Calculations on a neutral barium vacancy (3-fold site) in Ba2OFAt in #12 (30-atom supercell, elemental reference states) with r²SCAN (remark: doubtful: it includes the strain energy of another functional's geometry) yield a defect formation enthalpy ΔHf of 8.31 eV. With HSE, we obtain for neutral nitrogen in an interstitial position in CaY8 in #139 (27-atom supercell, Y-rich conditions) (remark: doubtful: it includes the strain energy of another functional's geometry) a defect formation enthalpy ΔHf of -3.30 eV. With HSE, we obtain for a neutral Bi vacancy in MgMnBi2S4Cl2 in C2/m (30-atom cell, from the pure elements) (remark: not the ground state; doubtful: it includes the strain energy of another functional's geometry) a defect formation enthalpy ΔHf of 3.89 eV. Calculations on a neutral W vacancy in WMo5C3 in Cm (36-atom cell, from the pure elements) with r2SCAN+SOC (remark: doubtful: it includes the strain energy of another functional's geometry) yield a defect formation enthalpy ΔHf of 2.12 eV. With r²SCAN, we obtain for neutral antisite molybdenum on the tungsten sublattice in WMoRu6 in #164 (48-atom supercell, elemental reference states) a defect formation enthalpy ΔHf of 0.01 eV. With optPBE-vdW, we obtain for a neutral aluminum vacancy (site 1 of 3) in Ga5Al3P2As6 in #6 (32-atom supercell, elemental reference states) (remark: doubtful: it includes the strain energy of another functional's geometry) a defect formation enthalpy ΔHf of 3.56 eV. With TM, we obtain for a neutral strontium vacancy in SrNbO3 in #140 (40-atom supercell, elemental reference states) (remark: doubtful: it includes the strain energy of another functional's geometry) a defect formation enthalpy ΔHf of 2.30 eV. Calculations on a neutral titanium vacancy (site 3 of 3) in Ti5Ga2N3 in #166 (40-atom supercell, elemental reference states) with BEEF-vdW (remark: doubtful: it includes the strain energy of another functional's geometry) yield a defect formation enthalpy ΔHf of 2.74 eV. Calculations on a neutral tellurium vacancy (site 2 of 2) in Zn5S2SeTe2 in #8 (30-atom supercell, elemental reference states) with r2SCAN+SOC (remark: doubtful: it includes the strain energy of another functional's geometry) yield a defect formation enthalpy ΔHf of 3.11 eV. With BEEF-vdW, we obtain for a neutral tellurium self-interstitial in Sn2BiSb3Te8 in #8 (42-atom supercell, elemental reference states) (remark: doubtful: it includes the strain energy of another functional's geometry) a defect formation enthalpy ΔHf of 1.96 eV. Calculations on a neutral Rh vacancy (site 1 of 2) in HfRh6Ga in P4/mmm (32-atom cell, from the pure elements) with HSE (remark: doubtful: it includes the strain energy of another functional's geometry) yield a defect formation enthalpy ΔHf of 2.40 eV. With GGA-PBEsol, we obtain for a neutral oxygen vacancy (site 2 of 3) in Ba3Rh2O7 in #139 (24-atom supercell, elemental reference states) (remark: doubtful) a defect formation enthalpy ΔHf of 3.03 eV. Calculations on neutral antisite silver on the palladium sublattice in LaPdAg2In4 in #166 (32-atom supercell, elemental reference states) with MACE-MPA-0 (machine-learned potential) yield a defect formation enthalpy ΔHf of 0.96 eV. Calculations on a neutral carbon vacancy (site 1 of 3) in Zr8C4O in #115 (26-atom supercell, elemental reference states) with GGA-PBEsol yield a defect formation enthalpy ΔHf of 2.12 eV. Calculations on a neutral O vacancy in Sr2TiTaO6 in Fm-3m (30-atom cell, from the pure elements) with GGA-PBEsol yield a defect formation enthalpy ΔHf of 6.45 eV. Calculations on neutral copper in an interstitial position in H4MnO2Cl2 in #12 (36-atom supercell, elemental reference states) with LDA (remark: not the ground state; doubtful: it includes the strain energy of another functional's geometry) yield a defect formation enthalpy ΔHf of 2.89 eV. Calculations on a neutral Pd vacancy (site 3 of 5) in ZrPd14Bi in P4/mmm (32-atom cell, from the pure elements) with HSE (remark: doubtful: it includes the strain energy of another functional's geometry) yield a defect formation enthalpy ΔHf of 1.64 eV. With LDA, we obtain for a neutral Te vacancy (site 6 of 9) in Sc2Bi3SbTe9 in P1 (30-atom cell, from the pure elements) (remark: doubtful: it includes the strain energy of another functional's geometry) a defect formation enthalpy ΔHf of 2.05 eV. Calculations on a neutral cadmium vacancy (site 2 of 3) in Cd3Zn3Se5Te in #8 (36-atom supercell, elemental reference states) with r2SCAN+rVV10 (remark: doubtful: it includes the strain energy of another functional's geometry) yield a defect formation enthalpy ΔHf of 3.46 eV. With OFR2, we obtain for a neutral nitrogen vacancy (next to 5 Mo and 1 V) in Ti2VMo5N4 in #25 (24-atom supercell, elemental reference states) (remark: doubtful: it includes the strain energy of another functional's geometry) a defect formation enthalpy ΔHf of 1.61 eV. With LDA, we obtain for a neutral rhodium vacancy in KSrRhH6 in #216 (36-atom supercell, elemental reference states) (remark: doubtful: it includes the strain energy of another functional's geometry) a defect formation enthalpy ΔHf of 4.67 eV. Calculations on neutral boron in an interstitial position in Ca2IrCuN in #123 (30-atom supercell, elemental reference states) with r2SCAN+SOC (remark: doubtful: it includes the strain energy of another functional's geometry) yield a defect formation enthalpy ΔHf of 0.66 eV. With GGA-PBEsol, we obtain for a neutral fluorine vacancy (site 1 of 2) in Fr2KCdF6 in #87 (30-atom supercell, elemental reference states) (remark: doubtful: a label or description may not fit the structure that was computed) a defect formation enthalpy ΔHf of 0.69 eV. With mBEEF, we obtain for a neutral tellurium vacancy (site 5 of 7) in CdZn6Te7 in #160 (42-atom supercell, elemental reference states) (remark: doubtful: it includes the strain energy of another functional's geometry) a defect formation enthalpy ΔHf of 3.16 eV.